DFT results

At the DFT-LDA level, an atomically thin sheet of hafnium tin platinum sulfide (HfSnPtS6) (P312, trigonal) (4-layer stack) shows an electron affinity of 5.34 eV.

At the DFT (PBEsol) level, a film, in (101) orientation, of lutetium bismuth oxide (Lu2BiO2) (with a thickness of about 7 Å, orientation given in the ordered crystal's own axes) shows a density of states within about 0.2 eV of the Fermi level of 0.205 states/eV per atom.

According to r2SCAN+rVV10, platinum selenide (PtSe2) (R-3m, rhombohedral) has a lattice constant a of 3.708 Å, a lattice constant c of 33.20 Å, a density of 8.896 g/cm³, a mean distance to the nearest neighbour of 2.510 Å and a mean spacing of the layers of 5.533 Å. Measurements on PtSe2 (P-3m1) find a density of 9.53 g/cm³.

According to rSCAN, a neutral yttrium vacancy defect (site 2 of 2) in yttrium scandium nitride (Y3Sc4N7) (Immm, orthorhombic) (simulation box of 28 atoms) (remark: doubtful: the moment doesn't fit the electron count, so bands are partly filled on this k-mesh) has a net spin moment of the cell of 2.366 μB and a largest spin moment on one atom of 0.363 μB.

At the DFT-LDA level, the neutral copper interstitial in manganese tin telluride (MnSn4Te5) (I4, tetragonal) (relative to the pure elements, supercell of 30 atoms) (remark: not the ground state; doubtful: it includes the strain energy of another functional's geometry) shows a formation energy of 1.14 eV.

According to BEEF-vdW, germanium-site lead in vanadium aluminum germanide (V6AlGe) (Pm-3, cubic) (1 in every 4 substituted) (remark: doubtful: it includes the strain energy of another functional's geometry) has a substitution energy of 2.38 eV.

According to DFT (PBEsol), CrIn2Se2S2 (Imma, orthorhombic) has a mean distance from S to its 4 nearest neighbours of 2.557 Å.

At the DFT (PBEsol) level, V2Pt3Pd (Cmmm) shows an elastic Debye temperature of 394.1 K.